First-principles data

Within DFT-r2SCAN, an O vacancy with added S near the interface of amorphous HfO2 on amorphous InGa3Zn2O8 (0.2 Å into the amorphous HfO2 from interface 1) (remark: one site in one model; shallow levels aren't counted; includes a wider rearrangement of the stack) is found to have a stable charge across the gap of amorphous InGa3Zn2O8 of 4 e.